## cubic Ba2ZnSeO6 (space group Fm-3m)
DFT (LDA) results
speed of sound (longitudinal, polycrystalline): 6.003 km s⁻¹
transverse wave speed c_T in a polycrystalline solid: 3.420 km s⁻¹
Debye temperature (elastic): 488.1 K

## rhombohedral Fe2Co2Sn (space group R-3m)
DFT (r2SCAN) results
speed of sound (longitudinal, polycrystalline): 5.371 km s⁻¹
transverse wave speed c_T in a polycrystalline solid: 2.911 km s⁻¹
Debye temperature (elastic): 410.4 K

## cubic cadmium polonide (space group F-43m)
DFT (r2SCAN) results
speed of sound (longitudinal, polycrystalline): 2.695 km s⁻¹
transverse wave speed c_T in a polycrystalline solid: 1.283 km s⁻¹
Debye temperature (elastic): 127.2 K

## FeCu3 (space group I4/mmm), on the lattice of FeIr3
DFT (r2SCAN) results
speed of sound (longitudinal, polycrystalline): 3.707 km s⁻¹
transverse wave speed c_T in a polycrystalline solid: 1.970 km s⁻¹
Debye temperature (elastic): 273.3 K

## Ru3GaC (space group Pm-3m)
MACE-MPA-0 (machine-learned potential) results
speed of sound (longitudinal, polycrystalline): 6.670 km s⁻¹
transverse wave speed c_T in a polycrystalline solid: 3.138 km s⁻¹
Debye temperature (elastic): 448.3 K

## rhombohedral CsTmO2 (space group R-3m)
DFT-PBEsol results
speed of sound (longitudinal, polycrystalline): 4.200 km s⁻¹
transverse wave speed c_T in a polycrystalline solid: 2.285 km s⁻¹
Debye temperature (elastic): 292.2 K

## W6PtAl (space group Pm-3)
DFT (r2SCAN) results
speed of sound (longitudinal, polycrystalline): 5.310 km s⁻¹
transverse wave speed c_T in a polycrystalline solid: 2.918 km s⁻¹
Debye temperature (elastic): 387.7 K

## cubic CdY (space group Pm-3m)
PET-MAD-S 1.6 (machine-learned potential) results
speed of sound (longitudinal, polycrystalline): 4.086 km s⁻¹
transverse wave speed c_T in a polycrystalline solid: 2.212 km s⁻¹
Debye temperature (elastic): 247.8 K

## cubic manganese monogermanide (space group Pm-3m)
DFT-PBEsol results
remark: doubtful: the cell is unstable against strain in DFT
speed of sound (longitudinal, polycrystalline): 5.271 km s⁻¹
transverse wave speed c_T in a polycrystalline solid: 2.152 km s⁻¹
Debye temperature (elastic): 315.8 K

## Co7Cu (space group Fm-3m)
SevenNet-0 (machine-learned potential) results
speed of sound (longitudinal, polycrystalline): 4.835 km s⁻¹
transverse wave speed c_T in a polycrystalline solid: 2.217 km s⁻¹
Debye temperature (elastic): 333.3 K

## cubic Zn3CuSe4 (space group P-43m)
DFT (r2SCAN) results
speed of sound (longitudinal, polycrystalline): 4.199 km s⁻¹
transverse wave speed c_T in a polycrystalline solid: 1.992 km s⁻¹
Debye temperature (elastic): 238.1 K

## Ba2FeBiO6 (space group Fm-3m)
MACE-MPA-0 (machine-learned potential) results
remark: not the ground state
speed of sound (longitudinal, polycrystalline): 5.292 km s⁻¹
transverse wave speed c_T in a polycrystalline solid: 2.979 km s⁻¹
Debye temperature (elastic): 401.9 K

## A15 Mo3Sn (space group Pm-3n)
MACE-MPA-0 (machine-learned potential) results
speed of sound (longitudinal, polycrystalline): 6.377 km s⁻¹
transverse wave speed c_T in a polycrystalline solid: 3.264 km s⁻¹
Debye temperature (elastic): 426.6 K

## cubic Ag3AsSe4 (space group P-43m)
DFT-PBEsol results
speed of sound (longitudinal, polycrystalline): 3.505 km s⁻¹
transverse wave speed c_T in a polycrystalline solid: 1.338 km s⁻¹
Debye temperature (elastic): 153.9 K

## cubic LiVOsSn (space group F-43m)
DFT-PBEsol results
speed of sound (longitudinal, polycrystalline): 4.968 km s⁻¹
transverse wave speed c_T in a polycrystalline solid: 2.442 km s⁻¹
Debye temperature (elastic): 334.2 K

## cubic Cr3Ru (space group Pm-3n), lattice parameters set to Cr3Co values
PET-OMat-S (machine-learned potential) results
speed of sound (longitudinal, polycrystalline): 7.412 km s⁻¹
transverse wave speed c_T in a polycrystalline solid: 3.430 km s⁻¹
Debye temperature (elastic): 513.5 K

## Fe5Al3 (space group Cmmm)
DFT (LDA) results
speed of sound (longitudinal, polycrystalline): 7.631 km s⁻¹
transverse wave speed c_T in a polycrystalline solid: 4.366 km s⁻¹
Debye temperature (elastic): 653.6 K

## Ba6ZrO8 (space group Fm-3m)
rigid-ion Morse (force field) results
speed of sound (longitudinal, polycrystalline): 4.272 km s⁻¹
transverse wave speed c_T in a polycrystalline solid: 2.409 km s⁻¹
Debye temperature (elastic): 288.8 K

## orthorhombic Fe2Pt7 (space group Fmmm)
DFT-PBEsol results
speed of sound (longitudinal, polycrystalline): 4.549 km s⁻¹
transverse wave speed c_T in a polycrystalline solid: 2.293 km s⁻¹
Debye temperature (elastic): 314.8 K

## cubic PdPt3Si8 (space group Pm-3m)
SevenNet-l3i5 (machine-learned potential) results
speed of sound (longitudinal, polycrystalline): 4.791 km s⁻¹
transverse wave speed c_T in a polycrystalline solid: 1.485 km s⁻¹
Debye temperature (elastic): 199.3 K

## monoclinic InAl2Ga2Sb5 (space group Cc)
PET-OMat-S (machine-learned potential) results
speed of sound (longitudinal, polycrystalline): 3.972 km s⁻¹
transverse wave speed c_T in a polycrystalline solid: 2.267 km s⁻¹
Debye temperature (elastic): 237.9 K

## monoclinic Zr8Co6PdPt (space group P2/m)
DFT (r2SCAN) results
speed of sound (longitudinal, polycrystalline): 4.996 km s⁻¹
transverse wave speed c_T in a polycrystalline solid: 2.491 km s⁻¹
Debye temperature (elastic): 322.7 K

## TaNb3Co8Al4 (space group Pm-3m)
MACE-MPA-0 (machine-learned potential) results
speed of sound (longitudinal, polycrystalline): 6.057 km s⁻¹
transverse wave speed c_T in a polycrystalline solid: 2.821 km s⁻¹
Debye temperature (elastic): 402.7 K

## tetragonal FeRhPt (space group I4mm)
DFT-PBEsol results
remark: not the ground state
speed of sound (longitudinal, polycrystalline): 5.127 km s⁻¹
transverse wave speed c_T in a polycrystalline solid: 2.757 km s⁻¹
Debye temperature (elastic): 386.6 K

## cubic Fe2Al3Ga (space group Fd-3m)
SevenNet-l3i5 (machine-learned potential) results
speed of sound (longitudinal, polycrystalline): 5.872 km s⁻¹
transverse wave speed c_T in a polycrystalline solid: 2.998 km s⁻¹
Debye temperature (elastic): 418.8 K

## tetragonal ZrFePd2 (space group I4/mmm)
DFT (r2SCAN) results
speed of sound (longitudinal, polycrystalline): 5.072 km s⁻¹
transverse wave speed c_T in a polycrystalline solid: 2.564 km s⁻¹
Debye temperature (elastic): 341.3 K

## Rb2CdZnF6 (space group Fm-3m)
PET-MAD-S 1.6 (machine-learned potential) results
speed of sound (longitudinal, polycrystalline): 4.787 km s⁻¹
transverse wave speed c_T in a polycrystalline solid: 2.516 km s⁻¹
Debye temperature (elastic): 336.9 K

## Fe7Co (space group Pmmm)
DFT-PBEsol results
speed of sound (longitudinal, polycrystalline): 6.382 km s⁻¹
transverse wave speed c_T in a polycrystalline solid: 3.460 km s⁻¹
Debye temperature (elastic): 518.0 K

## cubic NbRh2 (space group Fd-3m), lattice parameters set to NbCo2 values
PET-OMat-S (machine-learned potential) results
speed of sound (longitudinal, polycrystalline): 8.316 km s⁻¹
transverse wave speed c_T in a polycrystalline solid: 4.195 km s⁻¹
Debye temperature (elastic): 601.1 K

## wurtzite aluminum antimonide (space group P6_3mc)
WC results
speed of sound (longitudinal, polycrystalline): 4.693 km s⁻¹
transverse wave speed c_T in a polycrystalline solid: 2.608 km s⁻¹
Debye temperature (elastic): 279.4 K
measured: AlSb (F-43m): longitudinal speed of sound 4.85 km/s (298 K), transverse speed of sound 2.84 km/s; AlSb (zincblende, F-43m): Debye temperature 292 K (300 K)

## cubic Sc3Sn (space group Pm-3m)
PET-OMat-S (machine-learned potential) results
speed of sound (longitudinal, polycrystalline): 4.845 km s⁻¹
transverse wave speed c_T in a polycrystalline solid: 2.769 km s⁻¹
Debye temperature (elastic): 322.1 K

## monoclinic Fe2Co5Ni5 (space group C2/m)
DFT-PBEsol results
speed of sound (longitudinal, polycrystalline): 6.355 km s⁻¹
transverse wave speed c_T in a polycrystalline solid: 3.414 km s⁻¹
Debye temperature (elastic): 517.8 K